Cd2Fe3Ge in R-3m | DFT (PBEsol) | electronic density of states near the Fermi level (within about 0.2 eV): 0.810 states/eV per atom | spin polarization near the Fermi level: -60.91 % | maximum local spin moment: 2.106 μ_B | MAE (positive for easy axis): -0.071 meV/atom | magneto-crystalline anisotropy energy (MAE) per volume (positive values favour an easy axis): -0.795 MJ/m³ | orbital moment of the most magnetic element: 0.062 μ_B
Pt5PbGe in P4/mmm | PBEsol+SOC | electronic density of states near the Fermi level (within about 0.2 eV): 0.154 states/eV per atom
CuCoPtPd in Pmmm | r2SCAN meta-GGA | electronic density of states near the Fermi level (within about 0.2 eV): 0.617 states/eV per atom | spin polarization near the Fermi level: -53.61 % | maximum local spin moment: 2.246 μ_B
L12 TiCo3 in Pm-3m, (110) in-plane biaxial strain of +1.5% | WC | electronic density of states near the Fermi level (within about 0.2 eV): 1.240 states/eV per atom | average vF: 2.327 10⁵ m/s | spin polarization near the Fermi level: -56.74 % | maximum local spin moment: 1.075 μ_B
NiCu6Al in P4/mmm | PBEsol+SOC | electronic density of states near the Fermi level (within about 0.2 eV): 0.418 states/eV per atom
PdAl2 in Fm-3m, ε_biax = -1.5% in the (110) plane, all other strains zero | r2SCAN meta-GGA | electronic density of states near the Fermi level (within about 0.2 eV): 0.361 states/eV per atom | average vF: 11.16 10⁵ m/s | E_strained − E_unstrained: 6.427 meV/atom | average in-plane stress (tensile positive): -4.265 GPa
Ta2Nb2Ru5 in Immm | SCAN+rVV10 | electronic density of states near the Fermi level (within about 0.2 eV): 0.832 states/eV per atom
MnFe2Pt2Co5 in P4mm | vdW-DF2 | electronic density of states near the Fermi level (within about 0.2 eV): 0.904 states/eV per atom | spin polarization near the Fermi level: -20.78 % | maximum local spin moment: 2.749 μ_B
Ba2NbSnO6 in P4/mmm | DFT (PBEsol) | electronic density of states near the Fermi level (within about 0.2 eV): 0.277 states/eV per atom
Rb2KAs in P63/mmc, (0001) in-plane biaxial strain of +0.5% | WC | electronic density of states near the Fermi level (within about 0.2 eV): 0.641 states/eV per atom
IrNi3 in C2/m | PBEsol+SOC | electronic density of states near the Fermi level (within about 0.2 eV): 1.610 states/eV per atom | maximum local spin moment: 0.534 μ_B | max. abs. orbital moment on a single atom: 0.045 μ_B
Nb4W5 in I4/mmm, +3.6% [110] uniaxial strain, lateral dimensions fixed | r2SCAN meta-GGA | electronic density of states near the Fermi level (within about 0.2 eV): 0.596 states/eV per atom | E_strained − E_unstrained: 21.87 meV/atom | uniaxial stress (+ tensile, − compressive): 11.32 GPa